First-principles data

α-cristobalite SiO2(101) with 4.9 single silanols per nm², band of the O-H stretch of weakly hydrogen-bonded OH bonded to Si (the lower in wavenumber of 2 such; one mode per cell) at the reacting site before the step O-HfBr3* + H → O-HfBr2* + HBr (earlier: HfBr4 binds at O-H and loses Br as HBr), 1.6 nm² cell / DFT (PBEsol) / average length of the bonds undergoing the stretching vibration 0.986 angstrom
β-Si3N4(0001) with 6.0 NH2/nm² and 6.0 NH/nm², band of the Si-N stretch of NH bonded to Hf and Si (one mode per cell) at the reacting site after the step N-Hf(NH2)(NMe2)2* + NH3 → N-Hf(NH2)2(NMe2)* + HNMe2 (earlier: Hf(NMe2)4 binds at N-H and loses NMe2 as HNMe2, then NH3 replaces the grafted group's NMe2 with NH2, releasing HNMe2), 1.5 nm² cell / rev-vdW-DF2 (remark: the product may have lower forms) / average length of the bonds undergoing the stretching vibration 1.704 angstrom